Calculated properties

HfPtSe3Te [Pm], nanosheet, 1-layer by DFT-PBEsol (remark: doubtful) => E_vac − EF 4.47 eV
TaCr2 [P63/mmc] by DFT-PBEsol => calculated bandgap 0.00 eV
Bi3Sb3Se3TeS5, sheet by DFT-r2SCAN (remark: doubtful: it includes the strain energy of another functional's geometry) => ΔE_mix vs. isostructural 2D BiSbSeTe2 and 2D BiSbSeS2 -3.475 meV per atom
SSe2TeZn4 (11-20) surface [P3m1], 4.1 Å thick by r²SCAN+rVV10 (remark: doubtful: it includes the strain energy of another functional's geometry) => surface energy per unit area 0.36 J/m^2
HfO7SiY2 (010) surface [Cm], 4.6 Å thick by HSE06@PBE => calculated Eg (direct) 4.946 eV
BiZn (001) surface [Pbca], 4.1 Å thick by DFT-r2SCAN => ionisation energy 4.14 eV
Hg2As3I [C2/c] by PET-OMat-S (machine-learned potential) => VRH shear modulus G 12.31 GPa, Young's modulus (Voigt–Reuss–Hill average) 32.47 GPa, Poisson's ratio (Voigt–Reuss–Hill average) 0.318, vL (polycrystal) 2.521 km s⁻¹, S-wave velocity of the polycrystalline material 1.302 km s⁻¹, Debye temperature from elastic constants 141.8 K
AlGaO3 [R32], neutral O vacancy (site 1 of 2), vs. pure elements, 40 atoms/cell by DFT-r2SCAN => formation enthalpy 5.42 eV